According to r2SCAN+rVV10, a free-standing rock-salt (Fm-3m) AlN(100) slab with 8 cation layers (before adsorption) (remark: not checked against measurements) has an in-plane surface stress τ in the direction of the 2.85 Å cell vector (positive in tension) of 6.13 N/m, a surface stress σs perpendicular to the 2.85 Å cell vector (negative if compressive) of 6.13 N/m and a magnitude of the surface shear stress along the 2.85 Å cell edge of 0.00 N/m.
At the HSE06 ΔSCF level, an O atom (bonded to 2 Si at 1.62 Å with an angle of 163°; 3.1 Å from the defect's centre; 0.7 Å into the amorphous SiO2 from the interface) at a Si dangling bond (backed by three Si, a centre of the Pb family) (charge +1; 1.1 Å into the Si from the interface) in a stack of nitrided SiO₂ layer on (110)-oriented Si (remark: atoms' shifts narrowly missed their lab check; one small model of the interface) shows an O 1s core-level shift (CLS) referenced to the same atom in the defect-free cell of 0.47 eV.
At the r2SCAN + a Boltzmann size-effect model level, IrZr (space group Cmcm, No. 63) ((001)-oriented single crystal, current in the (001) plane at 90° to [100], completely diffuse boundary scattering at the surfaces) (remark: not checked against measurements; its bulk resistivity comes from a calculation that missed its lab check) shows a thin-film resistivity at 295 K and 5 nm thickness of 97.8 micro-ohm cm, a thin-film resistivity at 295 K and 10 nm thickness of 71.4 micro-ohm cm and a thin-film resistivity at 295 K and 20 nm thickness of 56.9 micro-ohm cm.
At the LAK on r2SCAN geometries level, an H atom (neighbours Zn at 1.73 Å (which has 3 O), In at 1.87 Å (3 O); nearest O at 2.65 and 2.69 Å) at an O vacancy holding one H (charge +1; as H on metal; the missing O was bonded to 2 In and 1 Ga; nearest metals Ga at 1.9 Å, In at 2.4 Å, In at 2.9 Å, Zn at 3.3 Å and Zn at 4.0 Å) in a-InGaZnO₄ (low density, 4.75 g/cc) (remark: such values missed their lab check, which had only other elements; a learned potential made the glass) shows a ²H quadrupolar coupling constant (C_Q) of 0.052 MHz and a ηQ of 0.55.
At the PBEsol with spin-orbit coupling level, a CuInP2S6-type monolayer of CuInP2Se6 in its polar form (the polar form is taken with its dipole pointing up, doped by two symmetric gates, carriers at 300 K, atoms held fixed, steps are vacuum above minus below, each extrapolated to the plane midway between the outermost atoms) (remark: not checked against measurements) shows a step in electrostatic potential with 10×10¹³ free holes per cm² of 347.8 mV, a step in electrostatic potential with 3×10¹³ free holes per cm² of 340.2 mV, a step in electrostatic potential with 1×10¹³ free holes per cm² of 325.1 mV, a potential step at zero carrier density of 314.5 mV, an electrostatic potential step Δφ at a 2D electron density of 1×10¹³ cm⁻² of 311.8 mV and an electrostatic potential step Δφ at a 2D electron density of 3×10¹³ cm⁻² of 308.0 mV.
At the rev-vdW-DF2 level, NH₃* + Br* → NH₂* + HBr* on the Si-terminated (101̄1) surface of hexagonal MoSi₂ (remark: not checked against measurements; the surface itself rearranges) shows a surface reaction energy ΔE, each adsorbate in its own cell of 0.87 eV.
According to LAK on r2SCAN geometries, an In atom (bonded to 5 O; 2.81 Å from the defect) at interstitial H (charge +1; as a hydroxyl; nearest metals Zn at 2.4 Å, In at 2.4 Å, In at 2.7 Å, In at 2.8 Å and In at 3.0 Å) in amorphous In-Ga-Zn-O (In:Ga:Zn = 4:2:3) (remark: such values missed their lab check, which had only other elements; a learned potential made the glass) has a ¹¹⁵In NQCC (C_Q) of -245 MHz.
According to LAK on r2SCAN geometries, an O atom (bonded to 2 In and 1 Ga; 2.76 Å from the defect) at an O vacancy (charge 0; the missing O was bonded to 3 In and 1 Zn; nearest metals Zn at 1.8 Å, In at 1.9 Å, In at 2.1 Å, In at 2.2 Å and In at 3.6 Å) in amorphous In-Ga-Zn oxide (In:Ga:Zn = 2:1:1) (remark: such values missed their lab check; a learned potential made the glass; includes a lasting rearrangement of the glass) has a ¹⁷O quadrupolar coupling constant C_Q of 4.06 MHz.
According to r2SCAN+rVV10, the reaction CoCp(CO)2 → Co(C5H5)(CO)* + CO* (CoCp(CO)2 = dicarbonyl(cyclopentadienyl)cobalt) at a full inhibitor layer of butanethiol (bound by BuSH → C4H9S* + ½ H2; 5.7 per nm²), less one molecule per cell, on clean Ru(0001) surface (surface cell area 1.57 nm²) (remark: the inhibitors move aside, over an unknown barrier) has a Bader atomic charge of the Co atom taking part in the reaction, at the transition state of 0.57 e and a Bader atomic charge of the C atom taking part in the reaction, at the transition state of 0.75 e.
According to r2SCAN, interstitial O in a stack of amorphous SiO2 between Ru(0001) electrodes with 1.1 more O per nm² (1.1 Å from the electrode's outer plane at interface 2, 10.5×10¹³ per cm²) (remark: one site in one model) has an electrons donated by the defect to the electrode (Bader) of -0.86, a shortest bond distance from the O atom, to a neighboring Ru of 1.97 Å and a Bader charge on O of -0.91 e.
According to HSE06 on r2SCAN geometries, an O atom (of a hydroxyl; neighbours Zn at 2.14 Å (which has 4 O), In at 2.16 Å (6 O), In at 2.22 Å (6 O); H at 1.005 Å; 1.0 Å from the defect) at interstitial H (charge -1; as a hydroxyl; nearest metals Zn at 2.5 Å, Ga at 2.5 Å, Zn at 2.5 Å, In at 2.6 Å and In at 2.8 Å) in amorphous In-Ga-Zn-O (In:Ga:Zn = 3:1:1) (remark: such values missed their lab check; a learned potential made the glass; it may ionize in a larger cell; metals trap two of the electrons, and in HSE06 such forms are almost never as stable as charge +1; includes a lasting rearrangement of the glass; the sign means little, as η is near 1) has a ¹⁷O quadrupolar coupling constant C_Q of 3.06 MHz and a ηQ of 0.93.
According to HSE06, an O vacancy holding one H in amorphous In-Zn oxide (In:Zn = 1:3) (mean over 4 sites with 2 In + 2 Zn around the site, Fermi level at the conduction band minimum, against ½O2 and ½H2) (remark: a learned potential made the glass; not checked against measurements) has a formation energy in charge state +1 of 2.92 eV.
According to a collision-limit estimate on r2SCAN-D4//PBE0-D3(BJ), the gas-phase reaction SnCl(OH)3 → SnCl(OH)2 + OH (remark: not checked against measurements) has an upper bound on log10(k∞/s⁻¹) at 200 °C of -20.4, an upper bound on log10(k∞/s⁻¹) at 300 °C of -13.8 and an upper bound on log10(k∞/s⁻¹) at 400 °C of -9.2.
At the transition-state theory on HSE06-D3(BJ)//r2SCAN+rVV10 level, the reaction WF6 → WF5* + F* at a full inhibitor layer of bis(dimethylamino)dimethylsilane (bound by SiMe2(NMe2)2 + H* → SiC4H12N* + C2H7N; 2.1 per nm²), less one molecule per cell, on amorphous SiO₂ film surface with an areal OH density of 4.1/nm² (1.45 nm² periodic slab, gas held at 10 Pa) (remark: not checked against measurements; a product has no bond to the surface, and might desorb; one patch of a glass that a learned potential made; the reference layer relaxed to a lower form; the slab has a lower form; with estimated vibrations) shows a log10 of the net rate per site in s⁻¹ at 250 °C, ignoring competing reactions of -14.7, a log10 of the net rate per site in s⁻¹ at 400 °C, ignoring competing reactions of -11.7 and a log10 of the net rate per site in s⁻¹ at 550 °C, ignoring competing reactions of -9.7.
At the r2SCAN+rVV10 level, the reaction Si-O + HCl → Si-Cl + H-O of one molecule with one Si-O bond in phosphosilicate glass with one P to eight Si (modelled as Si32P4O74) (at one 1.63 Å bond picked for a low product, with the attacked Si bonded to 4 O, and the leaving O to 2 Si at an angle of 137° to the bond, in the product) (remark: the glass is a bond-switching model) shows an internuclear distance r between the attacked silicon and the leaving oxygen of 3.26 Å, a d(Si–Cl) between the attacked atom and the Cl from the molecule of 2.03 Å, a distance of the transferred hydrogen atom from the molecule's chlorine atom of 5.06 Å and a distance between the leaving O and the transferred H of 0.97 Å.
At the rev-vdW-DF2 level, the (110) surface plane of AlCu (space group C2/m, No. 12) (outer planes as cut: Al/Al/Cu/Al at depths of 0.0/0.5/0.9/1.3 Å, axes: 12.1 × 4.1 × 6.9 Å) (remark: not checked against measurements) shows a surface energy per unit area (at mid-range chemical potentials) of 1.58 J/m², a surface energy per unit area (Al-poor limit) of 1.60 J/m² and a surface energy per unit area (Al-rich limit) of 1.56 J/m².
According to HSE06, interstitial H next to interstitial H in HfO2 (space group Pca21) (charge +1, spin 1/2, about C1 symmetry, nucleus: H with 1 O at 1.04 Å and 2 Hf at 2.30 to 2.50 Å, part of the defect and with the most spin) (remark: this charge is never the stable one; the electron may be partly the host's own) has a smallest-magnitude principal value of the ¹H hyperfine tensor of 20.9 MHz, a ¹H A-tensor principal component of second-largest magnitude of 25.0 MHz and a strongest principal component of the ¹H hyperfine interaction of 88.3 MHz.
According to PBEsol on r2SCAN+rVV10 geometries, a free-standing (210) film of 11 cation layers cut from rock salt (Fm-3m) MgO (bare) (remark: not checked against measurements) has a surface energy per unit area (mean of both faces) of 1.75 J/m², an energy relative to the bulk rock salt (Fm-3m) phase of 389.2 meV per cation and a magnitude of the vacuum-level step across the film of 0.00 eV.
According to RPBE//rev-vdW-DF2, TiI₄* + AlI₂* -> AlI₃* + TiI₃* on Al-terminated Al₃Ti (110) (remark: this method puts whole depositions too far uphill) has a surface reaction energy ΔE, each adsorbate in its own cell of -0.07 eV.
According to rev-vdW-DF2, the reaction Sc(Me-amd)Cp2(g) + 3 Al(CH3CH(CH2)CH3)3(g) → Al3Sc(s) + 2 CpH(g) + 3 CH3CH(CH3)CH3(g) + 6 CH3C(CH2)CH3(g) + CH3CHNCH3(g) + HCN(g) + H2(g) (Me-amd: N,N'-dimethylacetamidinate) (remark: this method missed its lab check, putting depositions too far uphill) has a ΔEel for the reaction of 6.34 eV, a thermodynamic driving force as ΔG of reaction at 200 °C, each gas at 1 bar of -1.60 eV, a thermodynamic driving force as ΔG of reaction at 300 °C, each gas at 1 bar of -3.09 eV and a thermodynamic driving force as ΔG of reaction at 400 °C, each gas at 1 bar of -4.57 eV.
According to PBE0-D3(BJ)/SMD//B3LYP-D4 with 12 explicit outer waters, the aqueous ligand substitution [FeCl₅(H₂O)]²⁻ + Cl⁻ → [FeCl₆]³⁻ + H₂O (remark: the same calculation in ωB97M-V/SMD missed its lab check; the method's mean absolute error on like measurements is 2.2 log units) has a log stability constant (log₁₀ K) at 25 °C of -5.2.
At the RPBE//rev-vdW-DF2 level, the reaction CH3CH2CH2CH3* → CH3CH2CH2CH2* + H* on Al-terminated γ-TiAl(110) (remark: the reactant is unbound in this method, so this means little) shows an ETS − EIS, with the adsorbed reactant as initial state of 1.81 eV.
At the r2SCAN+rVV10 + harmonic transition-state theory level, an O dangling bond (backed by three Hf) near the interface of amorphous HfO2 on monolayer MoS2 (1.8 Å into the amorphous HfO2 from interface 1, total charge 0, reaction: O-H + H′2 → O-H′ + HH′) (remark: one path at one site in one model; only H's modes are counted; no tunnelling; not checked against measurements) shows a KIE (kH/kD) of the forward reaction at 125 °C of 1.1, a KIE (kH/kD) of the forward reaction at 400 °C of 1.4, a kinetic isotope effect on the reverse rate constant, kH/kD, at 125 °C of 1.1 and a kinetic isotope effect on the reverse rate constant, kH/kD, at 400 °C of 1.4.
According to r2SCAN-D4//PBE0-D3(BJ), the gas-phase reaction CFCOH → CFCO + H has a reaction enthalpy ΔrH at T = 298 K of 229.5 kJ mol⁻¹.